unmodified GaN (10-10) surface, ordered monolayer of the carboxylic acid C7H5F9O2 (R-COOH → RCOO* + H*, R = 1H,1H,2H,2H-perfluorohexyl, H* on a surface anion), Γ = 2.43 molecules nm⁻², 2/cell; rev-vdW-DF2 (remark: this kind of calculation missed its lab check; such tilts were far too large); mean tilt of the tails from the surface normal: 63 degrees
bare Rh(111) substrate, ordered monolayer of the carboxylic acid C12H22O2 (R-COOH → RCOO* + ½ H2, R = undec-10-enyl), Γ = 4.6 molecules nm⁻², 2/cell; rev-vdW-DF2 (remark: this kind of calculation missed its lab check; such tilts were far too large); mean tilt of the tails from the surface normal: 39.5 degrees
bare rutile SnO2(110), ordered monolayer of the alcohol C4H10O (R-OH → RO* + H*, R = butyl, H* on a surface anion), Γ = 4.66 molecules nm⁻², 2/cell; rev-vdW-DF2 (remark: this kind of calculation missed its lab check; sensitive to the slab's thickness; such tilts were far too large; protons moved, so the layer isn't quite the equation's product); mean tilt of the tails from the surface normal: 27 degrees
Si(110) surface whose outermost atoms are each bonded to one terminal H, ordered monolayer of the alkene C8H8 (Si-H* + R-CH=CH2 → Si-CH2CH2R*, R = phenyl), Γ = 4.79 molecules nm⁻², 2/cell; rev-vdW-DF2 (remark: this kind of calculation missed its lab check; such tilts were far too large); mean tilt of the tails from the surface normal: 20 degrees
unmodified TiN (100) surface, ordered monolayer of the phosphonic acid C6H2F5O3P (R-PO(OH)2 → RPO3H* + ½ H2, R = pentafluorophenyl), Γ = 3.2 molecules nm⁻², 2/cell; rev-vdW-DF2 (remark: this kind of calculation missed its lab check; such tilts were far too large); mean tilt of the tails from the surface normal: 42 degrees
bare anatase TiO2(101) slab, ordered monolayer of the thiol C6H5F9S (R-SH → RS* + H*, R = 1H,1H,2H,2H-perfluorohexyl, H* on a surface anion), Γ = 2.07 molecules nm⁻², 2/cell; rev-vdW-DF2 (remark: this kind of calculation missed its lab check; such tilts were far too large; protons moved, so the layer isn't quite the equation's product); mean tilt of the tails from the surface normal: 66 degrees
unmodified NiAl (110) surface, ordered monolayer of the phosphonic acid C12H24F3O3P (R-PO(OH)2 → RPO3H* + ½ H2, R = 12,12,12-trifluorododecyl), Γ = 3.46 molecules nm⁻², 2/cell; rev-vdW-DF2 (remark: this kind of calculation missed its lab check; such tilts were far too large); mean tilt of the tails from the surface normal: 49.5 degrees
uncoated beta-Ga2O3(010), ordered monolayer of the thiol C6H6S (R-SH → RS* + H*, R = phenyl, H* on a surface anion), Γ = 2.91 molecules nm⁻², 2/cell; rev-vdW-DF2 (remark: this kind of calculation missed its lab check; such tilts were far too large); mean tilt of the tails from the surface normal: 50 degrees
unmodified RuAl (110) surface, ordered monolayer of the carboxylic acid C7HF5O2 (R-COOH → RCOO* + ½ H2, R = pentafluorophenyl), Γ = 3.19 molecules nm⁻², 2/cell; rev-vdW-DF2 (remark: this kind of calculation missed its lab check; r2SCAN+rVV10's magnetism here may be an artefact; such tilts were far too large); mean tilt of the tails from the surface normal: 3.5 degrees
bare tetragonal SrTiO3(001), TiO2-ended, ordered monolayer of the phosphonic acid C18H39O3P (R-PO(OH)2 → RPO3H* + H*, R = octadecyl, H* on a surface anion), Γ = 4.95 molecules nm⁻², 3/cell; rev-vdW-DF2 (remark: this kind of calculation missed its lab check; such tilts were far too large); mean tilt of the tails from the surface normal: 30.3 degrees